Computed values

Task: estimate the r²SCAN+rVV10//rev-vdW-DF2 result for the reaction H2* → 2 H* on Ir(211) precovered with 14.6 F per nm² (1.09 nm² cell) (remark: the same calculation in rev-vdW-DF2 missed its lab check on clean surfaces' barriers; the layer has a lower arrangement that the search missed; the layer rearranges into a higher form than its reference, and a lower one may exist; getting through the layer probably has a higher barrier; the top lies below the separated reactants or products).
Answer: activation barrier from the adsorbed reactant -0.15 eV and energy of the transition state relative to the gas-phase reactant -0.21 eV

Q: What does r²SCAN+rVV10//rev-vdW-DF2 give for CH3CH2OH* → CH3CH2O* + H* on Ru(0001) at a TMM precoverage of 2.9 nm⁻² (1.02 nm² cell, tmm: trimethylenemethane) (remark: the same calculation in rev-vdW-DF2 missed its lab check on clean surfaces' barriers)?
A: The activation barrier from the adsorbed reactant is 0.64 eV, the reverse activation barrier from the separately adsorbed products is 1.29 eV and the energy of the transition state relative to the gas-phase reactant is 0.27 eV.

Task: estimate the RPBE//rev-vdW-DF2 result for CH3O* → HCHO* + H* on Rh(100).
Answer: activation barrier from the adsorbed reactant 0.67 eV

Q: What does r²SCAN+rVV10//rev-vdW-DF2 give for the bond-breaking step CH3CH2OH* → CH2CH2OH* + hydrogen adatom on molybdenum (110) with a preadsorbed CH2CHCHCH2 density of 1.8 nm⁻² (1.12 nm² cell) (remark: the same calculation in rev-vdW-DF2 missed its lab check on clean surfaces' barriers; the layer has a lower arrangement that the search missed)?
A: The activation barrier from the adsorbed reactant is 0.78 eV, the reverse activation barrier from the separately adsorbed products is 1.54 eV and the energy of the transition state less that on the clean surface, both relative to the gas is 0.27 eV.